[r2SCAN+SOC] Mg2HgZnS4(11-20) surface (P3m1), t_film = 9.9 Å (remark: doubtful: it includes the strain energy of another functional's geometry): surface energy = 0.47 J/m2
[LDA] Fe3Al2Ge (P6_3/mmc): density of states within about 0.4 eV of the Fermi level = 0.689 states/eV per atom, spin polarisation near the Fermi level = -39.27 %, largest spin moment on one atom = 1.484 μB
[MACE-MPA-0 (machine-learned potential)] ZrVTe4 (P2/m), sheet, 1 layer (remark: doubtful: it includes the strain energy of another functional's geometry): energy of formation = -0.59 eV/atom
[PBEsol] WPt2 (Immm), Mg substituting for W, 1 in 9: density of states within about 0.4 eV of the Fermi level = 0.520 states/eV per atom
[PET-OMat-S (machine-learned potential)] HfBi2Sb (Cmc2_1): energy of formation = -0.09 eV/atom
[PBEsol] rock-salt indium nitride: density of states within about 0.4 eV of the Fermi level = 0.093 states/eV per atom
[PET-OMat-S (machine-learned potential)] CoAg2Cu (R3m) (remark: without LO-TO splitting): top optical phonon = 238 cm-1
[PBEsol] MoIr4Rh2Ga (P4/mmm): density of states within about 0.4 eV of the Fermi level = 0.651 states/eV per atom, shear modulus (Hill average) = 172.3 GPa, Young's modulus (Hill average) = 437.4 GPa, elastic constant C11 = 580.8 GPa, elastic constant C12 = 134.4 GPa, elastic constant C13 = 231.0 GPa